Calculated properties

InGa3PBi2Sb in Cm | GGA-PBE | volume 30.6 Å³ per atom
ordered Sn0.5Ge0.25Si0.25 in R3m, no. 160 | GGA-PBE | volume 28.9 Å³ per atom